First-principles data

Mg3SnP2Se2 in Pmc21 / r2SCAN+rVV10 / magnetic moment per atom 0.0 μ_B/atom